A C atom (in C4H12N, which has no bond to the surface; bonded to 2 H and 2 C; one of 2 alike) of reacted BuNH2 (turned into C4H12N (with H from the slab, with no bond to the surface)) on fully oxygen-covered TiN(111), with the O adatoms extending the N sublattice and a third of them carrying H (adsorbed at a surface density of 1.08 × 10¹⁴ per cm²) was studied in r2SCAN ΔSCF on r2SCAN+rVV10 geometries (remark: not checked against measurements; an idealized termination; other products may be lower; the hole is probably overscreened in this small cell; a charge-transfer final state, so the main line may lie higher), where its core-level C 1s binding-energy shift (relative to C bonded to 2 H and 2 C in gaseous BuNH2, a mean over 2 such atoms, after adding the adsorbate-free surface's work function) equals -0.36 eV and its final-state (screening) part of the C 1s shift (relative to C bonded to 2 H and 2 C in gaseous BuNH2, a mean over 2 such atoms, after adding the adsorbate-free surface's work function) equals -1.35 eV. Within r2SCAN+rVV10, a free-standing Hf₀.₅Zr₀.₅O₂ slab (parent phase: monoclinic P21/c, orientation: (110), cation layers: 8) (Hf and Zr planes interleaved one by one, top and bottom faces each gaining 3 O as peroxide per 38 Å² cell) (remark: not checked against measurements; the k-mesh can miss a band edge) is found to have an EEA from the bulk CB edge on the high-vacuum-level side of the film of 4.10 eV and an electron affinity from the bulk CBM at the surface with the lower vacuum level of 3.60 eV. Within r2SCAN meta-GGA, cubic HfC (hafnium monocarbide) (space group Fm3̄m) (under [111] uniaxial tensile stress) (remark: past the first instability in r2SCAN) is found to have an E_strain at tensile strain ε = 32.5% of 1349.3 meV atom⁻¹, an E_strain at tensile strain ε = 35% of 1505.3 meV atom⁻¹, an E_strain at tensile strain ε = 37.5% of 1660.0 meV atom⁻¹ and an E_strain at tensile strain ε = 40% of 1812.0 meV atom⁻¹. Within optB88-vdW//rev-vdW-DF2, the formation of Ir(CH₂CHCH₂)(CO)₂* and CO* from Ir(CH₂CHCH₂)(CO)₃* on iridium (211) precovered with NH at an areal density of 7.7 × 10¹⁴ cm⁻² (surface cell area 1.82 nm²) (remark: the same calculation in rev-vdW-DF2 missed its lab check on clean surfaces' barriers) is found to have a transition-state energy relative to the gas-phase reactant of -2.95 eV. Within harmonic transition-state theory on RPBE//rev-vdW-DF2, the reaction Ru(cymene)(chd)* → Ru(cymene)* + chd* on Ru(10-15) precovered with 5.9 CO per nm² (1.69 nm² cell, chd: 1,3-cyclohexadiene, cymene: p-cymene) (remark: an adsorbate's ring lies on the surface, and has nearly left its metal; may be too fast, as any rise to the separated fragments isn't counted; the reactant is unbound in this method, so this means little) is found to have a log10 of the forward rate coefficient in s⁻¹ at 200 °C of 9.2, a log10 of the forward rate coefficient in s⁻¹ at 300 °C of 10.0 and a log10 of the forward rate coefficient in s⁻¹ at 400 °C of 10.5. An O atom (of a hydroxyl; neighbours Ga at 1.96 Å (which has 5 O), Zn at 2.00 Å (4 O); H at 0.976 Å; 0.98 Å from the defect) at interstitial H (charge +1; as a hydroxyl; nearest metals Ga at 2.4 Å, Zn at 2.6 Å, Zn at 2.6 Å, Ga at 2.8 Å and Zn at 3.1 Å) in amorphous oxide with a metal composition of In:Ga:Zn = 1:3:6 was studied in r2SCAN with half a core hole (remark: such values missed their lab check; a learned potential made the glass), where its defect-induced shift of the same atom's O K-edge onset equals 2.22 eV and its O K-edge absorption centroid shift relative to the same atom without the defect equals 1.60 eV. InAs (F-43m) with Ca on 3.12% of the In sites (5.6×10²⁰ cm⁻³) (periodic array of neutral dopants, at the undoped r2SCAN+rVV10 lattice, no spin-orbit coupling) was studied in LAK on r2SCAN geometries (remark: not checked against measurements), where its EV − EF (undoped host with the same number of holes in jellium) equals 0.175 eV. A nearest-neighbor Lu_Hf–Lu_Hf pair in m-hafnia (total spin moment of 1 μB in the -1 charge state and 0 μB in the -2 charge state, with a metastable structure in the -1 charge state) was studied in DD-r2SCAN (remark: one charge is never the lowest (negative U); the pair isn't bound at some charges), where its offset ΔQ of the potential energy curve minima for charge states -1 and -2 equals 3.62 amu^½ Å and its max. atomic displacement, -1/-2 equals 0.17 Å. Within transition-state theory on r2SCAN+rVV10, the ligand transfer F* + SiCl3(CH3) → Cl* + SiFCl2(CH3), which hands Cl to a top Ga atom (originally bonded to 5 F) on fivefold site of GaF₃(011̄2) (2.01 nm² surface cell) (remark: this method missed its lab check on barriers) is found to have a log10 r (r in s⁻¹ per free site) from the gas phase at 1 Torr, 250 °C of 4.0, a log10 r (r in s⁻¹ per free site) from the gas phase at 1 Torr, 350 °C of 3.3, a log10 k (k in s⁻¹) at 150 °C, starting from the adsorbed state of 7.2, a log10 k (k in s⁻¹) at 250 °C, starting from the adsorbed state of 8.1 and a log10 k (k in s⁻¹) at 350 °C, starting from the adsorbed state of 8.8. the gas-phase ion-pair formation e⁻ + IrCp(CO)(NCMe) → IrCp(NCMe)⁻ + CO⁺ + e⁻ (NCMe: acetonitrile) was studied in r2SCAN-D4//ωB97X-D3(BJ) (remark: not checked against measurements), where its thermodynamic threshold energy at 0 K equals 15.20 eV. Within ωB97X-D3(BJ), the gas-phase oxidative addition Rh(EtCp) + HF → RhH(EtCp)F is found to have a F–H distance in the product (broken bond) of 2.42 Å, a F–H Mayer bond order in the product (broken bond) of 0.00, a r(Rh–F) for the bond formed in the product of 1.93 Å, a MBO(Rh–F) for the new bond in the product of 0.62, a r(Rh–H) for the bond formed in the product of 1.56 Å and a MBO(Rh–H) for the new bond in the product of 0.92. the gas-phase ligand exchange RuHCl(CO)3 + BH3 → RuH2(CO)3 + BH2Cl was studied in ωB97M-V//ωB97X-D3(BJ) (remark: not checked against measurements), where its heat of reaction ΔH at 298 K equals -7.6 kJ/mol, its reaction Gibbs free energy (T = 100 °C, p = 1 bar) equals -13.7 kJ/mol, its reaction Gibbs free energy (T = 200 °C, p = 1 bar) equals -15.6 kJ/mol, its reaction Gibbs free energy (T = 300 °C, p = 1 bar) equals -17.5 kJ/mol and its reaction Gibbs free energy (T = 400 °C, p = 1 bar) equals -19.5 kJ/mol. Within r2SCAN meta-GGA, interstitial hydrogen in amorphous indium germanium oxide (In:Ge = 5:1) (average over O sites having 4 In–O bonds) (remark: a learned potential made the glass; not checked against measurements) is found to have an energy relative to the average O site, charge +1 of 0.02 eV. Within ωB97M-V//ωB97X-D3(BJ), the product complex of the gas-phase protolysis Ir(acac)(CO)2 + PH3 → Ir(PH2)(CO)2 + Hacac (singlet; Hacac: acetylacetone (enol), acac: acetylacetonate) (remark: not checked against measurements) is found to have an enthalpy at 298 K with respect to the infinitely separated reactants of 22.0 kJ/mol. Within HISS, interstitial C near the interface of Al2O3 on 4H-SiC(0001) (3.6 Å into the 4H-SiC from interface 2, the C face, (000-1), of 4H-SiC against Al2O3, bonded to 1 C + 3 Si at charge +2, bonded to 1 C + 3 Si at charge -2) (remark: one site in one model; includes a wider rearrangement of the stack; not converged with the cell's size; the same calculation in HSE06 missed its lab check) is found to have an effective correlation energy U_eff at charge state +1 of -0.45 eV, an effective correlation energy U_eff at charge state 0 of 1.08 eV and an effective correlation energy U_eff at charge state -1 of 0.65 eV. Within optB88-vdW//rev-vdW-DF2, the reaction Ti(N(CH3)2)Cl* → Ti(N(CH3)2)* + Cl* on Si/Ti-terminated Ti5Si3(0001) (remark: the same calculation in rev-vdW-DF2 missed its lab check; the program warned about an electronic state) is found to have an activation energy from the adsorbed reactant of 0.41 eV. Within HSE06 hybrid DFT, an adjacent Co-on-W and O-on-Se substitution pair in suspended monolayer 2H-WSe₂ (remark: such values missed their lab check) is found to have a (0/+) donor level above the valence band of 0.17 eV, a (0/+) donor level below the conduction band of 1.90 eV, a vacuum-aligned ε(+1/0) of -5.30 eV, a (-/0) acceptor level above the valence band of 1.17 eV, a (-/0) acceptor level below the conduction band of 0.91 eV and a vacuum-aligned ε(0/-1) of -4.31 eV. the P-for-Si substitution at the NiSi₂(111)/3C-SiC(111) coincidence-lattice interface with Si/Si terminations (solute at its lowest-energy site, one per 1.13 nm², with SiC strained 2.9% and 2.9% to fit a 9:13 surface-cell match at 13.9° rotation) was studied in r2SCAN meta-GGA (remark: an idealized interface, with no sites tried inside the SiC), where its smallest P-Ni spacing around the P solute equals 2.27 Å, its smallest P-Si spacing around the P solute equals 2.30 Å, its Bader charge of solute P equals -0.84 e and its V_Voronoi of the P solute equals 15.5 Å3. Ni thermal ALD process Ni(CH₂CHCH₂)₂/HI/H₂ on Ni(111) (doses: 10 Pa for 2 s then 100 Pa for 10 s then 100 Pa for 10 s, with 5 s purges) was studied in a mean-field microkinetic model on RPBE//rev-vdW-DF2 (worse than guessing on published processes) (remark: this model missed its lab check; the model has no sink for the precursor's carbon, so any that stays limits growth; no growth of Ni; that may be false, as this functional puts deposition too far uphill), where its net areal density of Ni atoms added per cycle at 100 °C equals 0.00 atoms/nm². Within RPBE ΔSCF on r2SCAN+rVV10 geometries, a surface Co atom (bonded to 6 Si, and to O and W of the adsorbate; 0.5 Å below the adsorbate-free surface's top heavy atom) beside reacted WOCl4 (split into Cl2OW (on Co and Si), Cl (on Si) and Cl (on Co and Si)) on CoSi₂(111) (bare, Si-Co-Si termination) (adsorbed at a surface density of 0.91 × 10¹⁴ per cm²) (remark: its lab check passed, but had no case like this; its calibration, in a metal, may not carry over; other products may be lower) is found to have a Co 2p3/2 binding energy (referenced to the Fermi level, calibrated to one measured line) of 778.38 eV. An In atom (neighbours O at 2.08, 2.10, 2.13, 2.19 and 2.31 Å; nearest metal Ga at 3.03 Å; 5.51 Å from the defect) at an O vacancy holding one H (charge 0; as H on metal; the missing O was bonded to 1 In and 2 Ga; nearest metals Ga at 1.8 Å, Ga at 2.0 Å, In at 2.5 Å, In at 2.6 Å and Ga at 3.5 Å) in amorphous oxide with a metal composition of In:Ga:Zn = 2:3:1 was studied in LAK on r2SCAN geometries (remark: not checked against measurements; a learned potential made the glass; it may ionize in a larger cell; the isotropic part lacks core polarization; this form is never the stable one in HSE06), where its A_iso(¹¹⁵In) equals 302 MHz, its smallest-magnitude eigenvalue of the In-115 hyperfine matrix equals 299 MHz, its ¹¹⁵In hyperfine interaction along the principal axis of second-strongest coupling equals 300 MHz and its principal ¹¹⁵In hyperfine coupling constant of greatest magnitude equals 307 MHz. H₃O⁺-assisted hydrolysis of Ge(OGeH₃)(OH)₂–OGeH₃ (a cluster mimicking GeO₂) at the Ge–O bond in water (3 additional explicit H₂O, etchant at 1 mol L⁻¹, associative reaction path) was studied in PBE0-D3(BJ)/SMD//B3LYP-D4 (remark: this method missed its lab check; probably too high, as the hydronium must stay beside the bond), where its Gibbs energy change ΔG for forming the prereaction complex from the separated reactants at 25 °C equals 11.6 kJ/mol, its first transition-state free energy with respect to infinitely separated reactants (germanium–oxygen bond formation and hydrogen transfer, 25 °C) equals 39.3 kJ/mol, its free-energy difference at 25 °C (first intermediate, an adduct, minus separated reactants) equals 38.7 kJ/mol, its Gibbs energy ΔG of the 2nd intermediate (addition complex) relative to the infinitely separated reactants at 25 °C equals 46.1 kJ/mol, its TS3 free energy vs. free reactants (Ge-O bond rupture, 25 °C) equals 45.9 kJ/mol and its Gibbs energy ΔG of the post-reactive complex relative to the reactants at infinite separation (25 °C) equals 20.1 kJ/mol. Within r2SCAN+rVV10, a threefold-coordinated Si atom with one dangling bond and three O neighbours, near the interface between SiO₂ and Si₀.₅Ge₀.₅(001) strained to the Si lattice (3.6 Å into the amorphous SiO2 from interface 2, total charge 0, reaction: Si-H + H′2 → Si-H′ + HH′) (remark: one path at one site in one model; an end point may not be fully relaxed; the same calculation in HSE06 missed its lab check) is found to have an activation energy of the forward reaction of 2.34 eV. Within DD-PBE0 on HSE06 geometries, Mg on B's site next to a vacancy of N in h-BN (space group P63/mmc) (at the measured lattice, charge +1, spin 1/2, about Cs symmetry, nucleus: N with 3 B at 1.44 to 1.45 Å, 2.45 Å from the atom with the most spin, mean of 2 alike) is found to have a ¹⁴N isotropic hyperfine coupling constant of 5.21 MHz, a dipolar hyperfine coupling T of ¹⁴N (A∥ = A_iso + 2T) of 1.65 MHz, a ¹⁴N quadrupole coupling constant e²qQ/h of 0.28 MHz and an atomic spin population (Voronoi partitioning) of 0.026 electrons. Within HSE06+rVV10 on r2SCAN+rVV10 geometries, one Hf atom on free-standing monolayer 1H-MoS2 with O in place of both S atoms of one column (remark: the same calculation in r2SCAN+rVV10 missed its lab check; the atom pulls one of the sheet's from its place) is found to have an E_sheet + E_free atom − E_sheet+atom at the most stable site of 5.46 eV, a transition-state energy for penetration relative to the free atom of -2.88 eV, a ΔE at the most stable site, relative to an adatom on the defect-free sheet of -2.83 eV and an energy at the top of the pass-through path measured from the adatom state on the pristine monolayer of -0.24 eV. Within PBEsol on HSE06 geometries, Sc on Si's site next to interstitial O in 4H-SiC (space group P63mc) (4H polytype, charge +1, spin 1, on the quasi-cubic site of Si, about C1 symmetry, nucleus: C with 1 O at 1.37 Å, 2 Si at 1.83 Å and 1 Sc at 2.48 Å, with the most spin) (remark: the ground state is unsure) is found to have an A_iso(¹³C) of 25.2 MHz, a dipolar part of the ¹³C hyperfine interaction, (A∥ − A_iso)/2 of 24.4 MHz and an atomic spin population (Voronoi partitioning) of 0.507 electrons. Au on Sn's site in rutile SnO2 (space group P42/mnm) (net spin 1 μB at charge 0 and 2 μB at charge -1) was studied in HSE06 + one-dimensional multiphonon theory (remark: the spin is unsure; from an extrapolated curve; other routes probably dominate; depends on where the coupling is taken; such values missed their lab check badly, and real capture can be far faster), where its direct nonradiative multiphonon hole capture cross section at T = 300 K, initial charge state -1 equals 1.3e-24 cm², its direct nonradiative multiphonon hole capture cross section at T = 450 K, initial charge state -1 equals 7.2e-24 cm², its direct multiphonon rate coefficient for hole capture at T = 300 K into the defect with initial charge q = -1 equals 1.3e-17 cm³/s and its Ea of the hole-capture cross-section σp(T) around 300 K (initial charge state q = -1) equals 0.08 eV. Within RPBE, Hf diffusion along the coincidence interface of Rh(111) with O-terminated α-quartz SiO2(0001) (matched at 13:4 surface cells, rotated by 13.9°, SiO2 strained by -1.5% and -1.5%) (remark: the same calculation in r2SCAN missed its lab check; an idealized interface) is found to have an energy difference between substitutional Hf and the most stable state of Hf there of 0.00 eV. the gas-phase dissociative electron attachment e⁻ + S(NHMe)(NEtMe) → S(NHMe) + NEtMe⁻ was studied in B2GP-PLYP-D3(BJ)//ωB97X-D3(BJ) (remark: not checked against measurements), where its thermodynamic threshold energy at 0 K equals 1.47 eV. Within HSE06 hybrid DFT, N_O defect near the interface between amorphous SiO₂ and the amorphous InGaZnO₄ beneath it (6.5 Å from interface 1 in a-InGaZnO₄, coordinated by 1 Ga, 1 In and 1 Zn) (remark: one site in one model; includes a wider rearrangement of the stack; a lower state of another sort isn't counted; not converged with the cell's size; an unsure charge correction; this method missed its lab check; includes rebonding) is found to have a charge transition level above the a-InGaZnO₄ VBM for +4 → +5, at the fixed geometry of the initial charge state of 0.19 eV, an E_relax after vertical transition (+4 → +5) of 1.42 eV and a total mass-weighted displacement, +5/+4 of 17.1 amu^½ Å. One impact of a neutral 25 eV Ar atom on β-Si₃N₄ (0001) with surface densities of 6.0 Si–H and 6.0 NH per square nanometre (0° incidence, line of flight 0.10 Å from H located 0.6 Å above the top and 0.53 Å from N located 0.2 Å under the top, surface temperature 0 K) was studied in r2SCAN molecular dynamics (remark: one trajectory, not a mean), where its highest single-atom hydrogen recoil energy in the target equals 3.11 eV. The point defect Ir_N in tetragonal Ti₂N (dititanium nitride) (space group P4₂/mnm) (chemical potentials bounded by the elemental phases or spontaneous vacancy formation, competing compounds not considered) was studied in RPBE on r2SCAN geometries (remark: not checked against measurements), where its heat of solution of bulk iridium at the Ti-rich limit equals 2.41 eV and its heat of solution of bulk iridium at the N-rich limit equals 5.96 eV.